Simulation summary

| formula | symmetry | theory | remark | energy of mixing from Fr2NbSeCl5 and Fr2NbSeI5 in the I4mm structure [meV/atom] |
|---|---|---|---|---|
| tetragonal Fr2NbSeI4Cl | I4mm, No. 107 | HSE06 | doubtful: it includes the strain energy of another functional's geometry | 13.73 |